Simulation summary

GeP2Te4 in I-4m2 by PBE => density of states within about 0.2 eV of the Fermi level 0.488 states/eV per atom
MoReS2Te2 in P-6m2, at 3 GPa by PBE+D3(BJ) => density of states within about 0.2 eV of the Fermi level 0.411 states/eV per atom
Ti2CN in R-3m by RPBE => density of states within about 0.2 eV of the Fermi level 0.344 states/eV per atom, mean Fermi velocity 5.834 10⁵ m/s
Ti3Co3GeSi2 in P-62m, +0.8% (0001) biaxial strain by PW91 => density of states within about 0.2 eV of the Fermi level 0.819 states/eV per atom
TaNbMoP3 in P3m1, +2% equibiaxial strain in (0001), other strain components zero by PBEsol => density of states within about 0.2 eV of the Fermi level 0.385 states/eV per atom, energy relative to the unstrained cell 14.96 meV/atom, mean in-plane stress, positive in tension 7.905 GPa
TaNiAl2 in Fm-3m by r2SCAN => density of states within about 0.2 eV of the Fermi level 0.746 states/eV per atom, mean Fermi velocity 3.319 10⁵ m/s
ordered Ga1.5Al0.5NP in Cm by PBEsol+D3 => density of states within about 0.2 eV of the Fermi level 0.035 states/eV per atom
Ti2HfCN2 in I4mm, +1.2% (001) biaxial strain by PBEsol => density of states within about 0.2 eV of the Fermi level 0.338 states/eV per atom, energy relative to the unstrained cell 5.933 meV/atom, mean in-plane stress, positive in tension 7.719 GPa
Hf2VSe6, sheet, biaxial strain ε_∥ = -1.2% by PBEsol => density of states within about 0.2 eV of the Fermi level 0.489 states/eV per atom, spin polarisation near the Fermi level 72.93 %, largest spin moment on one atom 1.069 μB, energy relative to the unstrained cell 2.764 meV/atom, mean in-plane stress, positive in tension -1.000 N/m
Co2Pt3PdNi2 in Pmm2, -3% equibiaxial strain in (100), other strain components zero by PBE => density of states within about 0.2 eV of the Fermi level 1.349 states/eV per atom, spin polarisation near the Fermi level -62.89 %, largest spin moment on one atom 1.872 μB, energy relative to the unstrained cell 37.92 meV/atom, mean in-plane stress, positive in tension -16.29 GPa
TiMoCN in P3m1, +0.5% [0001] uniaxial strain by SCAN => density of states within about 0.2 eV of the Fermi level 0.876 states/eV per atom, mean Fermi velocity 2.675 10⁵ m/s
TiWSi4 in Amm2, -3.6% (001) biaxial strain by r2SCAN => density of states within about 0.2 eV of the Fermi level 0.512 states/eV per atom, energy relative to the unstrained cell 24.86 meV/atom, mean in-plane stress, positive in tension -6.766 GPa
Nb4IrCu3 in P4/mmm by LDA => density of states within about 0.2 eV of the Fermi level 0.749 states/eV per atom
NbW3 in Cmmm, -1.5% (001) biaxial strain by PBEsol => density of states within about 0.2 eV of the Fermi level 0.418 states/eV per atom, energy relative to the unstrained cell 11.21 meV/atom, mean in-plane stress, positive in tension -7.689 GPa
Pb3Si in R3m by PBEsol => density of states within about 0.2 eV of the Fermi level 0.253 states/eV per atom
Zr3VC4 in Pm-3m, -1% (110) biaxial strain by LDA => density of states within about 0.2 eV of the Fermi level 0.329 states/eV per atom, energy relative to the unstrained cell 4.118 meV/atom, mean in-plane stress, positive in tension -5.818 GPa
ordered Zr0.5Ti0.5PtSi2 in Pm by MS2 => density of states within about 0.2 eV of the Fermi level 0.337 states/eV per atom
AuPdSn2 in P-3m1 by PBE => density of states within about 0.2 eV of the Fermi level 0.387 states/eV per atom, mean Fermi velocity 9.123 10⁵ m/s
WTi3Si4 in Pmm2 by SCAN (remark: doubtful: the average over energy may be far from the value at the Fermi level itself, and can even change the other way) => density of states within about 0.2 eV of the Fermi level 0.445 states/eV per atom
Zr2NiAuIn in Cmmm, +3.6% shear, axes [001] and [010] by r2SCAN => density of states within about 0.2 eV of the Fermi level 0.537 states/eV per atom
Sr2PtO2S2 in Imm2, at 3 GPa by PBE (remark: doubtful) => density of states within about 0.2 eV of the Fermi level 0.115 states/eV per atom
CaRu2PAs in I4mm, on the lattice of CaFe2PAs by PW91 => density of states within about 0.2 eV of the Fermi level 0.439 states/eV per atom
Re3B in Cmcm, ε = -1.5% along [100], all other strain components zero by PBEsol => density of states within about 0.2 eV of the Fermi level 0.524 states/eV per atom, energy relative to the unstrained cell 5.682 meV/atom, uniaxial stress, positive in tension -10.05 GPa
hcp Mg in P63/mmc by PBE => density of states within about 0.2 eV of the Fermi level 0.377 states/eV per atom